Calculated properties

Compound & Symmetry & Method & Remark & Formation energy [eV/atom] & lab value \\
\hline
Mo4Pt3Cu & Cmm2, orthorhombic & PET-OMat-S (machine-learned potential) & - & -0.20 & - \\
NaAgS & P4/nmm, tetragonal & revTPSS & - & -0.59 & - \\
CaCuPN & P4/nmm & vdW-DF-cx & - & -0.84 & - \\
TaNiCu4 & F-43m, cubic & optB88-vdW & - & 0.06 & - \\
Li4CaSb2 & R-3m, rhombohedral & MS-PBEl & - & -0.77 & - \\
chalcopyrite MgSnP2 & - & rMS-RPBEl & - & -0.34 & - \\
WAlO4 & C2/m & DFT-HSE06 & - & -2.52 & - \\
HfNb2WO10 & P4mm, tetragonal & DFT-PBEsol & - & -2.64 & - \\
NaHSe & I4mm, tetragonal & TM & doubtful: it includes the strain energy of another functional's geometry & -0.56 & NaHSe (phase not stated): formation enthalpy -27.8 kcal/mol (298 K) \\
BaMgF2 & R-3m, rhombohedral & DFT-r2SCAN & - & -2.88 & - \\
CsMgP & P4/nmm, tetragonal & DFT-PBEsol & - & -0.66 & - \\
Ga2AlAs2Sb5 & R3m & SCAN+rVV10 & - & 0.08 & - \\
KSeS7 & Cm, monoclinic & vdW-DF3-opt2 & - & -0.26 & - \\
ScPdP & F-43m & DFT-r2SCAN & - & -1.15 & - \\
TiMo3 & Fm-3m & PBEsol+SOC & - & -0.12 & - \\
ZrTiSi2 & Pmc21, orthorhombic & DFT-r2SCAN & - & -0.85 & - \\
La4SnGe3 & Cm & BEEF-vdW & doubtful: it includes the strain energy of another functional's geometry & -0.79 & - \\
Ag2GeS3 & Cmc21, orthorhombic & DFT-PBEsol & - & -0.24 & formation enthalpy -198 kJ/mol, or -0.342 eV/atom (298 K, EMF) \\
TaTi2W3 & Amm2, orthorhombic & DFT (LDA) & doubtful: it includes the strain energy of another functional's geometry & -0.03 & - \\
BaNa2La & P4/mmm, tetragonal & DFT (LDA) & doubtful: it includes the strain energy of another functional's geometry & 0.22 & - \\
BeZn3Se4 & Pm, monoclinic & DFT-r2SCAN & - & -0.84 & - \\
Mg2LaHgP3 & P63/mmc & DFT-HSE06 & - & -0.86 & - \\
KCsAl2Si2 & P4mm & DFT-HSE06 & doubtful: it includes the strain energy of another functional's geometry & -0.08 & - \\
Cs2Al2As2S & C2/m & PBEsol+D3(BJ) & - & -0.83 & - \\